Calculations on the Al_Si defect in chalcopyrite MgSiN2 (25% Al doping) with LDA yield a total magnetization of the cell of 0.999 Bohr magnetons and a largest single-site spin moment (m_max) of 0.077 Bohr magnetons.
Calculations on the N_O defect (next to 2 Al and 2 Hf) in orthorhombic Al4 Hf1 O10 Ti1 in Amm2, no. 38 (5% N doping) with PBEsol yield a total magnetization of the cell of 0.998 Bohr magnetons and a largest single-site spin moment (m_max) of 0.423 Bohr magnetons.
Calculations on the neutral Li_i defect in Föppl-structure LiO (periodic cell with 32 atoms) with LDA yield a total magnetization of the cell of 1 Bohr magnetons and a largest single-site spin moment (m_max) of 0.384 Bohr magnetons.
With B3LYP, we obtain for the As_Se defect in trigonal S1 Se1 Zn2 in P3m1, no. 156 (16.7% As-doped, under +3% (0001) epitaxial strain) (remark: doubtful) a total magnetization of the cell of 0.000 Bohr magnetons and a largest single-site spin moment (m_max) of 0.000 Bohr magnetons.
Calculations on the neutral Va_O defect (site 3 of 3) in monoclinic Mn1 O6 V2 in C2/m, no. 12 (periodic cell with 27 atoms) with LDA yield a total magnetization of the cell of 15 Bohr magnetons and a largest single-site spin moment (m_max) of 4.402 Bohr magnetons.
Calculations on N substituting for O in delafossite CuInO2 in R-3m (1 in 14) with PBEsol yield a total magnetization of the cell of 1 Bohr magnetons and a largest single-site spin moment (m_max) of 0.162 Bohr magnetons.
Calculations on the C_N defect (next to 2 Al and 4 Ga) in tetragonal Al2 Ga1 N3 in I4/mmm, no. 139 (1 of 15 replaced) with HSEsol (remark: doubtful) yield a total magnetization of the cell of 0.000 Bohr magnetons and a largest single-site spin moment (m_max) of 0.000 Bohr magnetons.
With PBEsol+D3, we obtain for the neutral v_As defect (next to 1 Al and 3 Ga) in trigonal Al1 As2 Ga1 in P3m1, no. 156 (biaxially strained by +2.4% in the (0001) plane, cell of 32 atoms) (remark: doubtful) a total magnetization of the cell of 0.326 Bohr magnetons and a largest single-site spin moment (m_max) of 0.072 Bohr magnetons.
Calculations on the neutral v_Rb defect in cubic Cs1 I6 Rb1 Sn1 in F-43m, no. 216 (periodic cell with 36 atoms) with PBEsol yield a total magnetization of the cell of 1.027 Bohr magnetons and a largest single-site spin moment (m_max) of 0.024 Bohr magnetons.
With LDA, we obtain for the N_O defect (site 4 of 4) in orthorhombic O3 Si1 Zn1 in Imm2, no. 44 (8.33% N doping) a total magnetization of the cell of 0.999 Bohr magnetons and a largest single-site spin moment (m_max) of 0.449 Bohr magnetons.
With r2SCAN, we obtain for the Sb_Te defect (site 1 of 2) in monoclinic Cd2 Mg2 Se1 Te3 in C2, no. 5 (5.56% Sb doping) a total magnetization of the cell of 1 Bohr magnetons and a largest single-site spin moment (m_max) of 0.243 Bohr magnetons.
Calculations on the neutral v_Sn defect (next to 3 S and 3 Se) in rhombohedral S5 Se3 Sn4 in R3m, no. 160 (periodic cell with 24 atoms) with LDA (remark: doubtful: the moment doesn't fit the electron count, so bands are partly filled on this k-mesh) yield a total magnetization of the cell of 1.765 Bohr magnetons and a largest single-site spin moment (m_max) of 0.193 Bohr magnetons.
Calculations on the Tl_Ba defect in cubic BaSnO3 (1 of 8 replaced) with r2SCAN yield a total magnetization of the cell of 1 Bohr magnetons and a largest single-site spin moment (m_max) of 0.349 Bohr magnetons.
Calculations on the As_S defect in trigonal Hf1 S2 Se2 Zr1 in P-3m1, no. 164 (1 of 8 replaced) with PBE+D3(BJ) (remark: doubtful) yield a total magnetization of the cell of 0.336 Bohr magnetons and a largest single-site spin moment (m_max) of 0.045 Bohr magnetons.
Calculations on the Hf_Y defect (site 2 of 2) in monoclinic Nb1 O8 Ta1 Y2 in C2, no. 5 (1 of 4 replaced) with revPBE yield a total magnetization of the cell of 1 Bohr magnetons and a largest single-site spin moment (m_max) of 0.180 Bohr magnetons.
With PBE, we obtain for the Bi_Si defect in tetragonal O4 Si1 Sn1 in I-4, no. 82 (1 of 5 replaced) a total magnetization of the cell of 1 Bohr magnetons and a largest single-site spin moment (m_max) of 0.156 Bohr magnetons.
With PBEsol, we obtain for N substituting for Ge in SiGe in C2/m (under -1% of biaxial strain in the (11-20) plane ({110} on the underlying cubic axes), 12.5% N) (remark: doubtful) a total magnetization of the cell of 0.214 Bohr magnetons and a largest single-site spin moment (m_max) of 0.043 Bohr magnetons.
Calculations on the N_O defect (6-fold site) in tetragonal Ba1 O6 Sr1 Ti2 in I4mm, no. 107 (1 of 24 replaced) with PBEsol yield a total magnetization of the cell of 1 Bohr magnetons and a largest single-site spin moment (m_max) of 0.497 Bohr magnetons.
With rVV10, we obtain for the Al_Ge defect (site 1 of 2) in trigonal Ge2 Sb1 Sc1 Te5 in P3m1, no. 156 (1 of 8 replaced) (remark: doubtful: the moment doesn't fit the electron count, so bands are partly filled on this k-mesh) a total magnetization of the cell of 0.544 Bohr magnetons and a largest single-site spin moment (m_max) of 0.085 Bohr magnetons.
With PBE, we obtain for the neutral v_Ga defect in wurtzite GaN (periodic cell with 36 atoms) a total magnetization of the cell of 2.956 Bohr magnetons and a largest single-site spin moment (m_max) of 0.244 Bohr magnetons.
Calculations on the Pt_Na defect (site 2 of 2) in cubic Cd3 Na2 S4 in P-43m, no. 215 (1 of 8 replaced) with PBE yield a total magnetization of the cell of 1.005 Bohr magnetons and a largest single-site spin moment (m_max) of 0.511 Bohr magnetons.
Calculations on the In_Ge defect (site 2 of 3) in monoclinic Ge3 N8 Si3 in Pm, no. 6 (1 of 6 replaced) with PBEsol (remark: doubtful: the moment doesn't fit the electron count, so bands are partly filled on this k-mesh) yield a total magnetization of the cell of 0.669 Bohr magnetons and a largest single-site spin moment (m_max) of 0.150 Bohr magnetons.
With LDA, we obtain for the neutral B_i defect in zinc-blende BP in F-43m, no. 216 (periodic cell with 54 atoms) (remark: doubtful) a total magnetization of the cell of 0.258 Bohr magnetons and a largest single-site spin moment (m_max) of 0.011 Bohr magnetons.
Calculations on the neutral F_i defect in monoclinic H2 Na1 O2 Rb1 in Pm, no. 6 (biaxial ε_∥ = +1%, (001) plane in the ordered lattice's basis, cell size 36 atoms) with r2SCAN yield a total magnetization of the cell of 1 Bohr magnetons and a largest single-site spin moment (m_max) of 0.064 Bohr magnetons.